The reaction HfCp(NMe2)3 → C11H22HfN3* + H* (by C-H scission; HfCp(NMe2)3 = (cyclopentadienyl)tris(dimethylamido)hafnium) at a full inhibitor layer of benzenethiol (bound by PhSH → C6H5S* + ½ H2; 1.9 per nm²), less one molecule per cell, on bare Ru(0001) (1.57 nm² cell) was studied in r2SCAN+rVV10 (remark: an unconfirmed saddle; the inhibitors move aside, over an unknown barrier), where its Bader charge of the reacting Ru atom at the transition state equals 0.07 e, its Bader charge of the reacting C atom at the transition state equals 0.20 e and its Bader charge of the reacting H atom at the transition state equals -0.02 e. An inhibitor layer of 1-hexene (bound by BuCHCH2 → C6H11* + ½ H2) on bare TiN(100) (1.78 nm² cell) was studied in optB88-vdW//r2SCAN+rVV10 (remark: r2SCAN+rVV10 missed its lab check on layers' densities and losses; its electronic state is in doubt; the full layer is unfavourable at 200 °C and 100 Pa; this layer may not form), where its saturation coverage (until sites run out or further molecules gain over 0.5 eV less than the first) equals 3.4 molecules per nm². The reaction TiI4 → TiI3* + I* on clean Cu(111) (0.88 nm² cell, gas at 10 Pa) was studied in transition-state theory on optB88-vdW//r2SCAN+rVV10 (remark: r2SCAN+rVV10 missed its lab check on sticking probabilities; the product can fall back, so it assumes a further step that takes 1 s), where its log10 of the net rate per site in s⁻¹, ignoring competing reactions (150 °C) equals 1.2, its log10 of the net rate per site in s⁻¹, ignoring competing reactions (250 °C) equals 1.0, its log10 of the net rate per site in s⁻¹, ignoring competing reactions (350 °C) equals 0.9 and its log10 of the net rate per site in s⁻¹, ignoring competing reactions (450 °C) equals 0.8. Within r2SCAN+rVV10, the reaction [C2H3O2]* + CoCp(CO)2 → [C2H3O2]Co(C5H5)(CO)* + CO (CoCp(CO)2 = dicarbonyl(cyclopentadienyl)cobalt) at a full inhibitor layer of acetic acid (bound by AcOH + OH* → C2H3O2* + H2O; 0.7 per nm²) on methyl-functionalized amorphous SiO₂ (model of SiOCH) with 2.8 Si-CH₃/nm² and 1.4 OH/nm² (1.45 nm² cell) (remark: one patch of a glass that a learned potential made; the slab may have a lower form) is found to have a Bader charge of the reacting O atom at the transition state of -1.22 e, a Bader charge of the reacting Co atom at the transition state of 0.83 e and a Bader charge of the reacting C atom at the transition state of 1.04 e. Within transition-state theory on optB88-vdW//r2SCAN+rVV10, TaCl5 adsorbed on a full inhibitor layer of aniline (bound by aniline → C6H6N* + ½ H2; 2.7 per nm²) on clean W(110) (1.48 nm² cell, gas at 10 Pa) (remark: not checked against measurements; with estimated vibrations) is found to have a log10 of the equilibrium fractional coverage by the intact molecule, ignoring reactions (400 °C) of -5.6. Within transition-state theory on r2SCAN+rVV10, the reaction [C6H5N]H* + HfCl4 → [C6H5N]HfCl3* + HCl at a full inhibitor layer of aniline (bound by aniline → C6H6N* + H*; 1.7 per nm²), less one molecule per cell, on bare amorphous HfO2 (1.19 nm² cell, gas at 10 Pa) (remark: not checked against measurements; from a constrained structure, not a true saddle; one patch of a glass that a learned potential made; the reference layer relaxed to a lower form; the true top may be higher; with estimated vibrations) is found to have a Arrhenius activation energy of the reaction from the adsorbed state (250 °C) of 1.87 eV, a log10 of the prefactor of the reaction from the adsorbed state in s⁻¹ (250 °C) of 13.1, a log10 of the rate constant of the reaction from the adsorbed state in s⁻¹ (250 °C) of -4.9 and a log10 of the reaction probability per collision (250 °C) of 0.0. Within transition-state theory on HSE06-D3(BJ)//r2SCAN+rVV10, the reaction Si-H* + GeCl4 → Si-Cl* + GeHCl3 on (110)-oriented silicon terminated with one hydrogen per topmost surface atom (1.25 nm² cell, gas at 10 Pa) (remark: not checked against measurements) is found to have a log10 of the rate constant of desorption of the gaseous product in s⁻¹ (250 °C) of 12.9. Within transition-state theory on r2SCAN+rVV10, the reaction O-H* + HfCl4 → O-HfCl3* + HCl at a full inhibitor layer of trimethoxy(propyl)silane (bound by Si(nPr)(OMe)3 + H* → SiC5H13O2* + CH4O; 2.0 per nm²), less one molecule per cell, on amorphous WO₃ with 4.1 OH/nm² (model of the native oxide on W) (1.46 nm² cell, gas at 10 Pa) (remark: not checked against measurements; an unconfirmed saddle; one patch of a glass that a learned potential made; with estimated vibrations) is found to have a Arrhenius activation energy of the reaction from the adsorbed state (250 °C) of 1.33 eV, a log10 of the prefactor of the reaction from the adsorbed state in s⁻¹ (250 °C) of 13.1, a log10 of the rate constant of the reaction from the adsorbed state in s⁻¹ (250 °C) of 0.3 and a log10 of the reaction probability per collision (250 °C) of -2.1. Tetrakis(ethylmethylamido)hafnium adsorbed on bare Pnma-NiSi(010) (b < a, c) (2.26 nm² cell, gas at 10 Pa) was studied in transition-state theory on r2SCAN+rVV10 (remark: not checked against measurements; the slab has a lower form), where its log10 of the equilibrium fractional coverage by the intact molecule, ignoring reactions (250 °C) equals 0.0. (1,3-cyclohexadiene)(p-cymene)ruthenium adsorbed on wz-CoO(0001) with 5.7 bridging OH nm⁻², as a model of the native oxide on cobalt (1.40 nm² cell) was studied in r2SCAN+rVV10, where its change in the cell's dipole moment on adsorption (positive if its positive end points outward) equals 0.45 e Å, its zero-point correction to the adsorption energy equals 0.01 eV and its harmonic entropy of adsorption (250 °C, 1 bar) equals -207 J/(mol K). Within r2SCAN+rVV10, the reaction MoO(OH)(acac)2* + H2 → MoHO(acac)2* + H2O on AlN(0001), with NH2 on three in four of the top Al atoms and NH3 on the rest, carrying the product of N-H* + MoO2(acac)2 → N-MoO(OH)(acac)2* (1.00 nm² cell) (remark: the polar slab has an unscreened field; the precursor's own reaction is doubtful; the reference surface relaxed to a lower form) is found to have a H-O distance at the transition state (a bond that the reaction forms) of 1.32 Å, a Mo-H distance at the transition state (a bond that the reaction forms) of 2.03 Å, a H-H distance at the transition state (a bond that the reaction breaks) of 0.91 Å and a lower bound on the transition state's imaginary frequency of 857 cm-1. The reaction N-H* + HfCl4 → N-HfCl3* + HCl on β-Si3N4(0001) with 6.0 Cl and 6.0 NH per nm² (1.50 nm² cell, gas at 10 Pa) was studied in transition-state theory on rev-vdW-DF2//r2SCAN+rVV10 (remark: this method missed its lab check on sticking probabilities; a lower path may exist; with estimated vibrations), where its log10 of the rate constant of the reaction from the adsorbed state in s⁻¹ (250 °C) equals -22.2. Within transition-state theory on optB88-vdW//r2SCAN+rVV10, the reaction [C6H5O3P]H* + MoCl5 → [C6H5O3P]MoCl4* + HCl at a full inhibitor layer of phenylphosphonic acid (bound by PhPO3H2 + OH* → PC6H6O3* + H2O; 3.6 per nm²) on amorphous Al2O3 with 7.2 OH per nm² (1.11 nm² cell, gas at 10 Pa) (remark: not checked against measurements; one patch of a glass that a learned potential made; the slab has a lower form; with estimated vibrations) is found to have a Arrhenius activation energy of the reaction from the adsorbed state (400 °C) of 2.04 eV, a log10 of the rate constant of the reaction from the adsorbed state in s⁻¹ (400 °C) of -5.0 and a log10 of the reaction probability per collision (400 °C) of -14.8. The reaction N-H* + Ru(dmbd)(CO)3 → N-Ru(CO)3(dmbd·H)* (Ru(dmbd)(CO)3 = tricarbonyl(2,3-dimethylbutadiene)ruthenium) on amorphous Si₂N₂O (1.7 NH₂/nm², 3.4 OH/nm², 3.4 NH/nm²) (1.18 nm² cell) was studied in ωB97M-V//r2SCAN+rVV10 (remark: r2SCAN+rVV10 missed its lab check on barriers; a lower path may exist; its edge-sharing tetrahedra may be unusually reactive; one patch of a glass that a learned potential made; the slab has a lower form), where its activation barrier (from the adsorbed state) equals 2.12 eV and its transition-state energy (relative to the separated reactants) equals 1.22 eV. Within r2SCAN+rVV10, the reaction C3H4F3S* → C3H4F3* + S* at a full inhibitor layer of CF3C2H4SH (bound by CF3C2H4SH → C3H4SF3* + ½ H2; 5.9 per nm²) on clean Mo(110) (1.54 nm² cell) (remark: this method missed its lab check on layers' densities and losses; the products may lie far above their lowest places) is found to have a reaction energy (to the adsorbed products) of -0.35 eV. Within rev-vdW-DF2//r2SCAN+rVV10, the reaction C4H9S* + H2O → BuSH + OH* at a full inhibitor layer of butanethiol (bound by BuSH + OH* → C4H9S* + H2O; 3.8 per nm²) on native-oxide model for ruthenium consisting of a disordered RuO₂ layer on Ru(0001) with 3.8 OH per square nanometre (1.57 nm² cell) (remark: r2SCAN+rVV10 missed its lab check on layers' densities and losses; a higher saddle may lie on the way; a structure isn't fully relaxed; its electronic state is in doubt; one patch of a glass that a learned potential made) is found to have an activation barrier (from the adsorbed state) of 1.92 eV and a transition-state energy (relative to the separated reactants) of 1.18 eV. The reaction C4H9S* → C4H9* + S* at a full inhibitor layer of butanethiol (bound by BuSH → C4H9S* + H*; 3.6 per nm²) on clean CoSi₂(111) surface with Si-Co-Si trilayer termination (1.10 nm² cell) was studied in transition-state theory on optB88-vdW//r2SCAN+rVV10 (remark: r2SCAN+rVV10 missed its lab check on layers' densities and losses; the products may lie far above their lowest places; with estimated vibrations), where its log10 of the reverse rate constant in s⁻¹ (250 °C) equals -7.7. Within transition-state theory on HSE06-D3(BJ)//r2SCAN+rVV10, the reaction [C4H9S]* + MoCl5 → Cl* + [C4H9S]MoCl4 at a full inhibitor layer of butanethiol (bound by BuSH + OH* → C4H9S* + H2O; 5.8 per nm²) on (0001) facet of hexagonal La₂O₃ bearing 10.0 hydroxyl (OH) groups per square nanometer (1.20 nm² cell, gas at 10 Pa) (remark: not checked against measurements; a higher saddle may lie on the way; an unconfirmed saddle; its electronic state is in doubt; the slab has a lower form; the surface has many forms, and lower ones may exist; with estimated vibrations) is found to have a Arrhenius activation energy of the reaction from the adsorbed state (400 °C) of 2.36 eV and a log10 of the rate constant of the reaction from the adsorbed state in s⁻¹ (400 °C) of -6.2. Within transition-state theory on HSE06-D3(BJ)//r2SCAN+rVV10, the reaction Si3H8 → Si2H5* + SiH3* on bare Ge(100), with buckled dimers (p(2×2)) (1.28 nm² cell, gas at 10 Pa) (remark: r2SCAN+rVV10 missed its lab check on sticking probabilities; a lower path may exist; with estimated vibrations) is found to have a log10 of the rate constant of the reaction from the adsorbed state in s⁻¹ (250 °C) of 3.5.